First-principles data

Calculations on Ag3VF8 [C222] with r2SCAN shifted to the HSE06 gap yield a computed onset above band gap of 0.24 eV, an onset of direct absorption at 10 per μm of 0.45 eV, a direct absorption at 589 nm of 7.8 per μm and an efficiency of an ideal solar cell 0.5 μm thick by direct absorption of 0.6 %.
Calculations on Ta3Ru2Rh [P4/mmm] with r2SCAN meta-GGA yield a mean interband ε2 from 800 to 2500 nm of 48.